{"compound": "tetragonal (P42/nmc) ZrO2 co-doped with 3.12 at.% Zn and 3.12 at.% W (cation basis)", "system": "0 GPa, Zr30ZnWO64 quasirandom supercell, single configuration", "method": "DFT-LDA", "remark": "the same calculation in r2SCAN+rVV10 missed its lab check", "E − E_Pca2_1 [meV per formula unit]": 2.6}
{"compound": "the aqueous cleavage of the Sn-O bond of Sn(CH3)(OH)2-OSn(OH)2CH3 (a cluster model of a tin-oxo resist) by Cl⁻", "system": "3 further explicit waters, etchant at 1 mol/L, a path on which the metal first binds the new group", "method": "PBE0-D3(BJ)/SMD//B3LYP-D4", "remark": "this method missed its lab check; includes the metal's uptake of water; the metal may hold too few waters; forms with a further bridge, which can be much lower, were left out", "Gibbs energy change ΔG for forming the prereaction complex from the separated reactants at 25 °C [kJ/mol]": -0.8, "G_rel of the 1st TS (forming Sn–Cl bond, 25 °C, zero at separated reactants) [kJ/mol]": 8.1, "free energy of the second transition state (Sn–O bond breaking) relative to the isolated reactants at 25 °C [kJ/mol]": 8.6, "Gibbs free energy change from the separated reactants to the product complex at 25 °C [kJ/mol]": -7.7}
{"compound": "uncoated wurtzite-phase ZnO (10-10)", "system": "ordered monolayer of the amine C18H39N (R-NH2 → RNH2*, R = octadecyl), 2-molecule cell, 3.98 molecules/nm²", "method": "r2SCAN+rVV10 on rev-vdW-DF2 geometries", "remark": "this kind of calculation missed its lab check; such changes were mostly too negative", "ΔΦ (vacuum level shift, no band bending) [eV]": -2.44}
{"compound": "unmodified RuO2 (110) surface", "system": "ordered monolayer of the amine C8H19N (R-NH2 → RNH2*, R = octyl), 2-molecule cell, 5.1 molecules/nm²", "method": "optB88-vdW on rev-vdW-DF2 geometries", "remark": "this kind of calculation missed its lab check; r2SCAN+rVV10's magnetism here may be an artefact; such changes were mostly too negative; noisy by about 0.05 eV; without spin, though the layer may be magnetic", "work function change upon coating [eV]": -2.81}
{"compound": "trisilylamine adsorbed on bare monoclinic HfO2(001)", "system": "non-dissociative adsorption, θ = 0.95 nm⁻²", "method": "r2SCAN+rVV10", "remark": "the surface is metastable, as it has a lower form; at best metastable, as a reacted form is lower in r2SCAN+rVV10; a bond of the surface opens", "net QTAIM charge of the adsorbate [e]": 0.23, "change in vacuum level on adsorption [eV]": -0.26}
{"compound": "a-In-Ga-O (cation ratio In:Ga = 2:1)", "system": "O atom (bonded to 3 In and 1 Ga; 2.95 Å from the defect) at an O vacancy holding one H (charge +1; as H on metal; the missing O was bonded to 4 In; nearest metals In at 2.2 Å, In at 2.2 Å, In at 2.4 Å, In at 2.6 Å and In at 3.6 Å)", "method": "r2SCAN meta-GGA", "remark": "such values missed their lab check; a learned potential made the glass", "¹⁷O NMR quadrupolar coupling parameter C_Q [MHz]": -1.33, "EFG asymmetry parameter η": 0.66}
{"compound": "the gas-phase dissociative ionization e⁻ + Co(CO)(NO)(py) → Co(CO)(py) + NO⁺ + 2 e⁻", "system": "py: pyridine", "method": "PBE0-D3(BJ)//ωB97X-D3(BJ)", "remark": "not checked against measurements", "0 K thermochemical threshold energy [eV]": 11.38}
{"compound": "hexagonal AlCTa2", "space_group": "P63/mmc", "system": "chlorine trapped by the carbon vacancy, Cl neighbouring 6 Ta and 6 C, vacancy creation included, Cl from HCl precursor giving off H2, C removed to its elemental phase", "method": "r2SCAN meta-GGA", "remark": "not checked against measurements; a site further from the vacancy may bind it more", "E_sol (no ZPE) [eV]": 6.44, "heat of solution with zero-point correction [eV]": 6.46}